According to DFT-r2SCAN, TiMoN2 (Pmmn) (spin-orbit: if heavy) has a phonon-limited resistivity at 300 K along the best direction in r2SCAN, with any correction for spin-orbit coupling of 22.37 μΩ cm, a ratio of the highest to the lowest resistivity by direction in r2SCAN, with any correction for spin-orbit coupling of 1.33, a phonon-limited resistivity at 77 K by Ziman's formula in r2SCAN, with any correction for spin-orbit coupling of 1.55 μΩ cm, a rise of the phonon-limited resistivity with temperature at 300 K in r2SCAN, with any correction for spin-orbit coupling of 0.475 % per K, a Drude lifetime of the electrons at 300 K in r2SCAN, with any correction for spin-orbit coupling of 34.8 fs and a plasma energy in r2SCAN, with any correction for spin-orbit coupling of 2.30 eV. According to r2SCAN+U, RbTlCu2O2 (P-4m2) has a formation energy of -0.88 eV per atom. According to r2SCAN+rVV10, OS₄Zn₅ (I4̄) has a bulk modulus of 92 GPa. At the DFT-HSE06 level, As₄BrCa₂Pr₃ (R3̄m) (remark: 4f levels left out) shows a calculated band gap of 0.14 eV. At the DFT-r2SCAN level, the (100) surface of CoPaPb (F4̄3m) (no spin) (remark: may be polar) shows a surface energy of 1.28 J/m². At the strained cells' stresses (r2SCAN+rVV10) level, Hg2CdZnTe4 (I-42m) (temperature: 600, bands: hse06, carriers: holes, doping: 19) shows a longitudinal modulus, as AMSET was given it of 66 GPa. At the AMSET without the carriers' screening of phonons (r2SCAN's bands fitted to HSE06's, with spin-orbit coupling) level, CdNaSb (Pnma) (temperature: 900, bands: hse06, carriers: holes, doping: 19) shows a mobility of holes at 900 K by AMSET of 18 cm²/(V s), a mobility of holes at 900 K by AMSET along the second-best axis of 17 cm²/(V s), a share of polar phonons in the pure crystal's scattering of holes at 900 K of 95 %, a rate at which polar phonons scatter holes in the pure crystal at 900 K of 159.9 per ps, a mobility with 10¹⁹ holes per cm³ at 900 K by AMSET of 17 cm²/(V s) and a conductivity with 10¹⁹ holes per cm³ at 900 K by AMSET of 34 S/cm. According to DFT-HSE06, AgAuCu₂Dy₄Se₆Sr₄Te₆ (Pm) (remark: 4f levels left out) has a calculated least direct gap of 1.27 eV. At the r2SCAN with the gap of HSE06, with independent particles level, Be₂CN₄Si₃ (C2) shows a highest principal long-wave refractive index of 2.13 and an energy of the single oscillator that stands for its dispersion of 10.5 eV. At the strained cells' levels (r2SCAN, without spin-orbit coupling) level, GeHfIr₂Li₂SiTi (P4̄m2) (temperature: 900, bands: hse06, carriers: holes, doping: 19) shows a holes' deformation potential of 1.6 eV. According to DFT-r2SCAN, GeSc (Cmcm) has a density of 5.12 g/cm³, an energy above competing phases of -41 meV/atom, a cohesive energy of 4.85 eV/atom and a states at Fermi level of 0.47 per eV per atom. At the DFT-r2SCAN level, Br₂Cl₄Cs₂Sn (I4/mmm) shows a volume of 33.7 Å³ per atom. At the Boltzmann equation in r2SCAN+rVV10 level, GeTe₂Tl (P2₁/c) (temperature: 300) shows a mean lattice thermal conductivity in r2SCAN with dispersion forces at 300 K of 0.27 W/(m K), a lattice thermal conductivity in its worst direction at 300 K by the Boltzmann equation in r2SCAN of 0.22 W/(m K), a ratio of the best direction's lattice thermal conductivity to the worst's at 300 K by the Boltzmann equation in r2SCAN of 1.56, a mean width of the phonons, as a share of their frequency, at 300 K by the Boltzmann equation in r2SCAN of 5.31 % and a share of the lattice thermal conductivity that is tunnelling between modes at 300 K by the Boltzmann equation in r2SCAN of 37.53 %. At the r2SCAN+rVV10 level, GeTeTi (P4/nmm) shows a density of 7.14 g/cm³, a cohesive energy of 4.46 eV/atom and a states at Fermi level of 0.267 per eV per atom. At the DFT-r2SCAN level, the (201̄) surface of Cu₆LuO₂₂Ta₇ (C2) (remark: may be polar) shows a surface energy of 1.00 J/m². At the DFT-r2SCAN level, Ti2AlC MAX phase (P63/mmc) shows a product of λ and the phonons' mean square energy in r2SCAN, with any correction for spin-orbit coupling of 293 meV² and a logarithmic mean energy of the phonons that couple in r2SCAN, with any correction for spin-orbit coupling of 35.2 meV. According to r2SCAN+U, the (0001) surface of HgNiO₃ (R3̄) (no spin) has a surface energy of 0.44 J/m². At the DFT-r2SCAN level, the (310) surface of cubic Th3P4-type N₄Ti₃ shows a surface energy of 1.59 J/m². According to r2SCAN+rVV10, BCdNaS₃ (Cc) has a volume of 20.3 Å³ per atom. At the DFT-r2SCAN level, Be2SiO4 (I-42d) (temperature: 300) shows a lattice thermal conductivity along c at 300 K by the Boltzmann equation in r2SCAN of 84.30 W/(m K). At the r2SCAN+rVV10 level, Cl₄Ga₇Hf₈N₈S₂ (P3̄) shows a density of 7.52 g/cm³, an energy above competing phases of 80 meV/atom, a cohesive energy of 5.83 eV/atom and a states at Fermi level of 0.12 per eV per atom. At the r2SCAN+rVV10 level, the (010) surface of Br₂Cl₅Cs (P1̄) (remark: perhaps lowered by a distortion) shows a surface energy of 0.12 J/m². At the TASK level, BHO₂ (Pna2₁) shows a calculated band gap of 9.24 eV. At the DFT-r2SCAN level, Mn₂Pd₉Sc (P4/mmm) shows a density of 10.17 g/cm³, an energy above competing phases of 5 meV/atom, a cohesive energy of 4.48 eV/atom and a states at Fermi level of 0.71 per eV per atom.